Sc6CSe5 (C2/m) | HSE06 | calculated bandgap energy 0.00 eV
Bi2GeO5 (C2/c) | HSE06 | calculated bandgap energy 3.83 eV; vs experimental value: Bi2GeO5 (orthorhombic, Cmc21): optical gap = 3.35 eV (powder, nanostructure, from absorption edge near 370 nm, nanosheet microflowers, UV-vis diffuse reflectance)
Sr2PbMnO6 (P21/c) | HSE06 | calculated bandgap energy 1.63 eV
Na3Sc3TeS8 (R-3m) | HSE06 | calculated bandgap energy 2.28 eV
CdRh2S4 (Fd-3m) | HSE06 | calculated bandgap energy 1.94 eV
Y3InO (Pm-3m) | r2SCAN | calculated bandgap energy 0.00 eV
beta-magnesium sulphate | HSE06 | calculated bandgap energy 7.84 eV
Rb3Ce2BiSe6 (C2/m) | HSE06 | calculated bandgap energy 3.41 eV
NaHoCr2O8 (I-4m2) | HSE06 (remark: 4f levels left out) | calculated bandgap energy 3.48 eV
Sr2NpN3 (Cmc21) | HSE06 | calculated bandgap energy 2.04 eV
filled skutterudite SrFe4Sb12 | r2SCAN | calculated bandgap energy 0.00 eV; vs experimental value: band gap = 0 eV (filled skutterudite, a metal, no gap)
Ba3Sn2Sb2 (C2/m) | HSE06 | calculated bandgap energy 0.18 eV
CeLuSe2 (R-3m) | HSE06 | calculated bandgap energy 0.00 eV
Cs3La2CeTe6 (C2/m) | HSE06 | calculated bandgap energy 2.19 eV
HfTiPd2Sn2 (Pm) | HSE06 | calculated bandgap energy 0.65 eV
Mg2Rh3Zn (Cmmm) | r2SCAN | calculated bandgap energy 0.00 eV
dirhenium heptoxide (P212121) | HSE06 | calculated bandgap energy 4.14 eV
BaSr2MnSe4 (Cmcm) | HSE06 | calculated bandgap energy 2.62 eV
CuPdF5 (C2/c) | HSE06 | calculated bandgap energy 1.47 eV
Tl9GdSe6 (I4/m) | r2SCAN+rVV10 | calculated bandgap energy 0.68 eV
Tl2PbVCl6 (P-1) | r2SCAN+U+rVV10 | calculated bandgap energy 2.44 eV
BaC2O4·H2O (C2/m) | GW (G₀W₀@r2SCAN) | calculated bandgap energy 6.71 eV
BaMgP2 (Cm) | HSE06 | calculated bandgap energy 0.00 eV
Sr20Ta8O39 (P1) | HSE06 | calculated bandgap energy 0.00 eV